Calculated properties

## alpha-quartz GeO2 [P3121], N on O's site next to N on O's site, charge +1, spin 1/2, about C1 symmetry, nucleus: Ge with 3 O at 1.72 to 1.75 Å and 1 N at 1.96 Å, 3.04 Å from the atom with the most spin
r2SCAN on HSE06 geometries results
⁷³Ge NQCC (eQV_zz/h): -29.7 MHz
∫(ρ↑ − ρ↓) dV over the atom's Voronoi cell: 0.008 electrons

## Ru substituting for Co at the Σ9 (221)[1$\bar{1}$0] symmetric tilt grain boundary in fluorite CoSi$_{2}$, solute concentration at the boundary of 1 atom/1.27 nm²
RPBE results
remark: not checked against measurements
minimum segregation energy over all sites, relative to a substitutional site in bulk CoSi$_{2}$ (negative if bound): -0.66 eV

## Si(100)-(2×1), with one F on each dimer atom, Ta atom (bonded to 5 N, and to F of the surface) of intact adsorbed Ta(NMe2)5, coverage 0.85 per nm²
r2SCAN+rVV10 results
remark: at best metastable, as a reacted form is lower
length of the shortest tantalum–nitrogen bond: 1.98 Å
longest Ta-N bond distance: 2.38 Å
Ta–F bond length to the surface: 2.26 Å
height h above the top non-H atom of the adsorbate-free slab: 2.2 Å

## cubic Y2O3 [Ia-3], Si on Y's site next to interstitial H, charge +1, spin 1/2, on the Y site with 6 O at a mean 2.28 Å, about C1 symmetry, nucleus: H with 1 O at 1.00 Å and 2 Y at 2.64 to 2.71 Å, part of the defect, 2.1 Å from the atom with the most spin
PBEsol on HSE06 geometries results
remark: this charge is never the stable one
¹H isotropic hyperfine coupling constant: 1.45 MHz
axial component b of the ¹H hyperfine tensor (with A∥ = a + 2b): 30.2 MHz
∫(ρ↑ − ρ↓) dV over the atom's Voronoi cell: 0.237 electrons

## GaAs(110) fully covered with Ga-OH and As-H groups (one OH per top Ga, one H per top As), C atom (in C2H6In; bonded to 3 H and In; one of 2 alike) of the adsorbed product of the step O-H* + InMe3 → O-InMe2* + CH4, coverage 0.74 × 10¹⁴ cm⁻²
PBEsol ΔSCF on r2SCAN+rVV10 geometries results
remark: its lab check passed, but had no case like this; the surface is metastable, as it has a lower form; the product may have lower forms
C 1s binding energy (referenced to the vacuum level of the adsorbate-free surface, calibrated to one measured line): 288.31 eV

## transition state 2 for oxidative attack of aqueous H$_{2}$O$_{2}$ on the Si-Ge bond of the SiGe model cluster Si(GeH$_{3}$)(OH)$_{2}$-GeH$_{3}$, 1 further explicit water, etchant at 1 mol/L, multistep oxidation; at this point: Ge-O forms, Si-Ge breaks, O-O breaks and H transfer
ωB97M-V/SMD//B3LYP-D4 results
Wiberg bond index (WBI) for the Si-Ge bond to the departing group: 0.67
net atomic charge of the silicon centre from intrinsic atomic orbitals: 1.27 e
IAO-derived partial atomic charge on the Ge being displaced: 0.11 e

## breaking of the silicon-silicon bond in SiF$_{3}$-SiH$_{2}$F (a molecular model of silicon) by the OH⁻ ion in water, microsolvated by 3 extra waters, 1 mol/L etchant, associative route
DLPNO-CCSD(T)/CBS//B3LYP-D4 plus ωB97M-V/SMD solvation results
remark: this method missed its lab check
Gibbs free energy barrier at 25 °C (largest rise from the reactants or any preceding minimum): 82.4 kJ mol⁻¹
decadic logarithm of the Eyring–Polanyi rate per bond in s⁻¹ at 25 °C with etchant at 1 mol dm⁻³: -1.6

## formation of RhH(SH)Cl(CO) from RhCl(CO) and H$_{2}$S by gas-phase oxidative addition
ωB97M-V//ωB97X-D3(BJ) results
remark: this method missed its lab check on transition metals' reaction enthalpies
ΔH$_{rxn}$ at 298 K: -86.1 kJ mol⁻¹
ΔG of reaction at 100 °C and 1 bar: -32.5 kJ mol⁻¹
ΔG of reaction at 200 °C and 1 bar: -18.4 kJ mol⁻¹
ΔG of reaction at 300 °C and 1 bar: -4.6 kJ mol⁻¹
ΔG of reaction at 400 °C and 1 bar: 9.1 kJ mol⁻¹